Calculated properties

In$_x$Ga$_{1-x}$P (x = 0.4375)/Al$_x$Ga$_{1-x}$As (x = 0.5625) (substrate: Al$_{0.5625}$Ga$_{0.4375}$As(001)) | HSE06 with spin–orbit coupling | E$_c$(Al$_{0.5625}$Ga$_{0.4375}$As) - E$_c$(In$_{0.4375}$Ga$_{0.5625}$P) 0.157 eV | E$_v$(In$_{0.4375}$Ga$_{0.5625}$P) - E$_v$(Al$_{0.5625}$Ga$_{0.4375}$As) -0.138 eV | calculated band gap of In$_{0.4375}$Ga$_{0.5625}$P 1.937 eV | calculated band gap of Al$_{0.5625}$Ga$_{0.4375}$As 1.957 eV
HfPd$_3$/GaN (000-1) | r2SCAN with HSE06 band edges (remark: this method failed its lab check) | electron injection barrier 0.69 eV | hole injection barrier 2.46 eV
CrN (100) (Fm-3m) on an YCuS$_2$ (100) (Pnma) substrate | r2SCAN+rVV10 with HSE06 band edges | E$_v$(CrN) - E$_v$(YCuS$_2$) 0.07 eV | E$_c$(CrN) - E$_c$(YCuS$_2$) -0.96 eV
amorphous Ti1O1.71N0.19 on InGaP2 | dielectric-dependent PBE0 (remark: a learned potential made the glass; this method failed its lab check) | calculated insulator band gap 3.910 eV
CdS (110) (F-43m) on a CuAlTe$_2$ (110) (I-42d) substrate | r2SCAN+rVV10 with HSE06 band edges (remark: this method missed its lab check) | E$_c$(CdS) - E$_c$(CuAlTe$_2$) -1.42 eV
ErAu on Si(110) | r²SCAN | interfacial energy 0.40 J/m2
HfRh$_3$/AlN (0001) | r2SCAN with HSE06 band edges (remark: this method failed its lab check) | electron injection barrier 3.09 eV | hole injection barrier 2.52 eV
In$_x$Al$_{1-x}$As (x = 0.8125)/AlSb (substrate: GaSb(110)) | HSE06 with spin–orbit coupling | E$_c$(AlSb) - E$_c$(In$_{0.8125}$Al$_{0.1875}$As) 1.254 eV | E$_v$(In$_{0.8125}$Al$_{0.1875}$As) - E$_v$(AlSb) -0.300 eV | calculated band gap of In$_{0.8125}$Al$_{0.1875}$As 0.479 eV | calculated band gap of AlSb 1.433 eV
Bi$_2$Se$_3$ (0001) (R-3m) covered by AlNbO$_4$ (001) (C2/m) | r2SCAN+rVV10 | ideal work of separation 0.28 J/m2 | shortest interatomic distance across the interface 3.13 Å | dipole-induced potential shift at the interface -0.04 eV
monolayer SnS on ZrSiSe | r2SCAN+rVV10 | rigid work of separation 0.331 J/m2 | out-of-plane spacing between the 2D layer and the electrode 3.208 Å | work function Φ of the contact 4.893 eV | ΔE$_{vac}$ on adding the sheet -0.139 eV
Mg$_x$Zn$_{1-x}$O (x = 0.1875)/Mg$_x$Zn$_{1-x}$O (x = 0.0625) (substrate: GaN(10−10)) | HSE06 with spin–orbit coupling (remark: this method failed a lab check: barrier for holes) | E$_v$(Mg$_{0.1875}$Zn$_{0.8125}$O) - E$_v$(Mg$_{0.0625}$Zn$_{0.9375}$O) -0.092 eV
Hg$_x$Cd$_{1-x}$Se (x = 0.4375)/Hg$_x$Mg$_{1-x}$Se (x = 0.25) (substrate: GaSb(001)) | HSE06 with spin–orbit coupling | E$_c$(Hg$_{0.25}$Mg$_{0.75}$Se) - E$_c$(Hg$_{0.4375}$Cd$_{0.5625}$Se) 0.950 eV | E$_v$(Hg$_{0.4375}$Cd$_{0.5625}$Se) - E$_v$(Hg$_{0.25}$Mg$_{0.75}$Se) 0.535 eV | calculated band gap of Hg$_{0.4375}$Cd$_{0.5625}$Se 0.608 eV | calculated band gap of Hg$_{0.25}$Mg$_{0.75}$Se 2.094 eV
ZnO/Mg$_x$Zn$_{1-x}$O (x = 0.1875) (substrate: In$_{0.25}$Al$_{0.75}$N(10−10)) | HSE06 with spin–orbit coupling (remark: this method failed a lab check: barrier for holes) | E$_v$(ZnO) - E$_v$(Mg$_{0.1875}$Zn$_{0.8125}$O) 0.135 eV
Pd (001) on top of MoO$_3$ (100) | r2SCAN+rVV10 with HSE06 band edges | electron injection barrier 0.39 eV
SrF$_2$ (111) (Fm-3m) on a Ge$_2$As$_2$Te$_5$ (0001) (P-3m1) substrate | r2SCAN+rVV10 with HSE06 band edges | E$_v$(SrF$_2$) - E$_v$(Ge$_2$As$_2$Te$_5$) -4.57 eV | E$_c$(SrF$_2$) - E$_c$(Ge$_2$As$_2$Te$_5$) 4.05 eV
AgAlS$_2$ (103) (I-42d) on an AgGaS$_2$ (103) (I-42d) substrate, coincidence cell 4 | r2SCAN+rVV10 with HSE06 band edges (remark: not checked against measurements) | E$_v$(AgAlS$_2$) - E$_v$(AgGaS$_2$) -0.37 eV | E$_c$(AgAlS$_2$) - E$_c$(AgGaS$_2$) 0.55 eV
a-GaO$_{1.29}$N$_{0.14}$/GaN gate stack | dielectric-dependent PBE0 (remark: a learned potential made the glass) | calculated insulator band gap 4.286 eV
CuZn(110) on Ga2O3(100) (β-gallia structure) | r2SCAN+rVV10 (remark: this method failed a lab check: a work of adhesion's change between two substrates) | ideal work of separation 0.68 J/m2 | work of adhesion (limited to the metal's work of cohesion) 0.68 J/m2 | Young's contact angle 126 deg
Pnma Sb2S3(100) on R-3c LaAlO3(10-14) | r2SCAN+rVV10 | ideal work of separation 0.67 J/m2 | shortest interatomic distance across the interface 2.29 Å | dipole-induced potential shift at the interface 0.16 eV
K$_x$Na$_{1-x}$SbO$_3$ (x = 0.5)/AgNbO$_3$ (substrate: AgNbO$_3$(001)) | a dielectric-dependent hybrid with spin–orbit coupling | E$_v$(K$_{0.5}$Na$_{0.5}$SbO$_3$) - E$_v$(AgNbO$_3$) -1.310 eV | calculated band gap of K$_{0.5}$Na$_{0.5}$SbO$_3$ 2.399 eV | calculated band gap of AgNbO$_3$ 2.263 eV
PtSi/Si (110) | r²SCAN | interfacial energy 0.78 J/m2
ZrS$_3$ (001) (P2$_1$/m) covered by AlInAs$_2$ (100) (P-4m2) [zincblende (110)] | r2SCAN+rVV10 | ideal work of separation 0.24 J/m2 | shortest interatomic distance across the interface 3.38 Å | dipole-induced potential shift at the interface 0.09 eV
HfS$_3$ (001) (P2$_1$/m) covered by Pt$_3$Te$_4$ (0001) (R-3m) | r2SCAN+rVV10 | shortest interatomic distance across the interface 3.66 Å | dipole-induced potential shift at the interface -0.02 eV
Be$_4$B/Ge (110) | r2SCAN with HSE06 band edges (remark: this method failed its lab check) | electron injection barrier 0.30 eV | hole injection barrier 0.36 eV